DFT results

r²SCAN gives TiNaKO3 (C2/c, monoclinic) (temperature: 300 K) a frequency ω at which the normalized cumulative κL reaches 50% of 74 1/cm and a frequency ω at which the normalized cumulative κL reaches 90% of 437 1/cm.

r²SCAN gives Ca7CuPt2O12 (C2) (at 300 K) a frequency ω at which the normalized cumulative κL reaches 50% of 62 1/cm and a frequency ω at which the normalized cumulative κL reaches 90% of 169 1/cm.

r²SCAN predicts that antiperovskite BiCa3N (Pm-3m, cubic) (temperature: 300 K) has a frequency ω at which the normalized cumulative κL reaches 50% of 67 1/cm and a frequency ω at which the normalized cumulative κL reaches 90% of 257 1/cm.

r²SCAN predicts that BeCd2O3 (Cmc21, orthorhombic) (temperature: 600 K) has a frequency ω at which the normalized cumulative κL reaches 50% of 48 1/cm and a frequency ω at which the normalized cumulative κL reaches 90% of 284 1/cm.